Simulation summary

TaNb5C2N4 in Cm / DFT-PBE / density 8.525 g/cm³ / mean distance to the nearest neighbour 2.100 Å / lattice constant a 10.60 Å / lattice constant b 5.859 Å / lattice constant c 5.228 Å / β of the conventional cell 119.5 °
Cd5PbS2Se3Te in Cm / PET-OMat-S+D3(BJ) (machine-learned potential) / volume 30 Å³/atom
CdZn5S6 in P3m1, neutral S vacancy (site 6 of 6), 36-atom cell / DFT-PBEsol / mean outward shift of the defect site's first shell of neighbours -0.300 Å / largest shift of a host atom 0.588 Å
C2SiW in R3m, B incorporated on the Si sublattice, 1 in 7 / MACE-MPA-0 (machine-learned potential) / substitution energy 1.0 eV
Nb in Im-3m, neutral H interstitial, 32-atom cell, from the pure elements / DFT-PBE / defect formation energy -0.4 eV
ordered WSe1.5Te0.5 in P3m1, neutral vacant Se site (site 2 of 3), 24-atom cell, from the pure elements / rev-vdW-DF2 / defect formation energy 3.1 eV
Al2NP(11-20) surface in R-3m, 4.7 Å film / DFT-PBEsol / surface energy 1.2 J/m2
Ca2Ge in Pnma, (010) surface, 9.6 Å film / DFT-HSE06 / electron affinity 2.6 eV